Simulation summary

Mo15Se19 (space group R-3c) was studied in r2SCAN, where its DOS at E$_{F}$ equals 0.49 per eV per atom. Y2Cr2C3 (space group C2/m) was studied in r2SCAN, where its DOS at E$_{F}$ equals 0.38 per eV per atom. Zn$_{2}$Rh$_{7}$Ba$_{3}$ (space group R$\bar{3}$m) was studied in r2SCAN, where its DOS at E$_{F}$ equals 0.81 per eV per atom. Within r2SCAN, PuPd6Hg (space group P4/mmm) is found to have a DOS at E$_{F}$ of 0.38 per eV per atom. PtIrTi$_{2}$ (space group P4/mmm) was studied in r2SCAN, where its DOS at E$_{F}$ equals 0.67 per eV per atom. Within r2SCAN, Ga$_{4}$Cu$_{3}$ (space group C2/m) is found to have a DOS at E$_{F}$ of 0.33 per eV per atom. Sn$_{9}$Ca$_{2}$Sr (space group P4/mmm) was studied in r2SCAN, where its DOS at E$_{F}$ equals 0.27 per eV per atom. Within r²SCAN+rVV10, La$_{3}$CBi (space group Cmmm) is found to have a DOS at E$_{F}$ of 0.68 per eV per atom. Within r2SCAN, Au$_{4}$Ca$_{3}$P$_{2}$ (space group C2/m) is found to have a DOS at E$_{F}$ of 0.17 per eV per atom. Within r2SCAN, Co$_{2}$Sc$_{6}$Te (space group Immm) is found to have a DOS at E$_{F}$ of 0.68 per eV per atom. Within r2SCAN, BiPd$_{2}$As (space group R$\bar{3}$m) is found to have a DOS at E$_{F}$ of 0.42 per eV per atom. Al$_{3}$Zr$_{12}$Sb (space group Pmmm) was studied in r2SCAN, where its DOS at E$_{F}$ equals 0.95 per eV per atom.